At the PET-OMat-S (machine-learned potential) level, the (110) surface of HfZrCoNi [Amm2] (3.8 Å film) shows an E_surf of 1.76 J/m².
According to HISS, Cu_Pd in MnP-type palladium monosilicide [#62] (site fraction 1/16) has an electronic density of states near the Fermi level (within about 0.4 eV) of 0.218 states/eV per atom.
According to PET-OMat-S (machine-learned potential), Se_Te (site 1 of 3) in ordered Sc2S0.5Te2.5 [#2] (site fraction 1/15) has a ΔE_sub of -0.63 eV.
According to r2SCAN+D3(BJ), Al_Mg in MgZn3Si2O8 [#44] (site fraction 1/4) has a ΔE_sub of 1.90 eV.
At the hybrid DFT (HSE06) level, Ba6MgPbO2 [#225] (remark: doubtful) shows a ΔH_mix relative to Ba3MgO (Pm-3m) and Ba3PbO (Pm-3m) of 34.34 meV per atom.
At the DFT (PBEsol) level, neutral V_Al (next to 4 Ag and 8 Al) in Ag6Al5 [#8] (supercell of 33 atoms) shows an electronic density of states near the Fermi level (within about 0.4 eV) of 0.312 states/eV per atom.
According to DFT (r2SCAN), Ti2NbAl9 [I4/mmm] has an a-axis lattice constant of 3.824 angstrom and a c-axis lattice parameter of 25.75 angstrom.
At the DFT (r2SCAN) level, TaNb3Fe8 [R3m] shows an electronic density of states near the Fermi level (within about 0.4 eV) of 0.958 states/eV per atom, a spin polarization around the Fermi energy of 30.20 % and a largest atomic spin magnetic moment of 2.502 Bohr magnetons.
According to PET-OMAD-S (machine-learned potential), the WAl(110) surface [#129] (11.5 Å thick film) has an E_surf of 2.25 J/m².
At the DFT (r2SCAN) level, neutral Al_As (site 1 of 3) in In6AlP4As3 [#8] (42 atoms per supercell, pure elements as reference) shows a ΔEf of 2.67 eV.
At the DFT (r2SCAN) level, Sc_Nb (site 4 of 4) in Nb15Rh [#221] (site fraction 1/30) shows a ΔE_sub of 0.61 eV.
According to DFT (PBEsol), neutral V_K in K2MnI5 [#107] (supercell of 32 atoms) has a calculated energy gap between occupied and unoccupied states of 0.000 eV.
At the hybrid DFT (HSE06) level, Sb substituting for Te (site 1 of 3) in Cd6STe5 [C222] (1 in 20) shows a calculated maximum gap around the Fermi energy of 0.752 eV, a net spin magnetization integrated over the cell of 1 Bohr magnetons and a largest atomic spin magnetic moment of 0.344 Bohr magnetons.
At the DFT (PBEsol) level, AgCu3 [#123] (remark: doubtful) shows an average vF of 9.039 10⁵ m/s.
According to r2SCAN+D3(BJ)-ATM, the (11-20) surface of strontium metatantalate (SrTa2O6) [#162] (7.9 Å thick film) has an electron affinity of 3.12 eV.
According to r2SCAN+D4, the (010) surface of cesium diiodobromide (CsI2Br) [#62] (13.1 Å thick film) has an electron affinity of 3.77 eV.
At the DFT (PBEsol) level, neutral O_i in CdGa4O7 [#15] (supercell of 24 atoms) shows a calculated maximum gap around the Fermi energy of 1.859 eV and a calculated energy gap between occupied and unoccupied states of 1.859 eV.
According to r2SCAN-L, Ruddlesden-Popper K3Ni2F7 (remark: not the ground state) has a largest atomic spin magnetic moment of 1.754 Bohr magnetons.
According to r2SCAN+rVV10+SOC, wurtz-stannite Cu2HgSiS4 has a calculated maximum gap around the Fermi energy of 0.703 eV and a calculated energy gap between occupied and unoccupied states of 0.703 eV.
At the HISS level, the NbWMo2(100) surface [#71] (11.1 Å thick film) shows a vacuum work function of 3.86 eV.
At the GAM level, TiMo8 [#139] shows an electronic density of states near the Fermi level (within about 0.4 eV) of 0.537 states/eV per atom.
According to DFT (PBEsol), P_N (next to 3 Hf and 3 Sc) in Sc5Hf3N8 [#166] (site fraction 1/16) has an electronic density of states near the Fermi level (within about 0.4 eV) of 0.197 states/eV per atom.
According to DFT (PBEsol), As_Mo (site 1 of 2) in molybdenum mononitride (MoN) [#159] (site fraction 1/24) has an electronic density of states near the Fermi level (within about 0.4 eV) of 0.420 states/eV per atom.
At the DFT (r2SCAN) level, Rh_Fe in full-Heusler Co2FeSi (site fraction 1/8) shows an electronic density of states near the Fermi level (within about 0.4 eV) of 0.343 states/eV per atom, a spin polarization around the Fermi energy of -13.98 % and a largest atomic spin magnetic moment of 3.006 Bohr magnetons.